{"formula": "aqueous-phase [PbBr(H2O)4]+", "case": "roughly square pyramidal, singlet", "xc": "ωB97M-V/SMD//B3LYP-D4 with no outer waters", "Pb IAO atomic charge [e]": 1.21, "q_IAO(Br ligand) [e]": -0.65, "IAO group charge averaged over the water ligands [e]": 0.11, "IAO partial charge of the most positively charged hydrogen atom [e]": 0.428}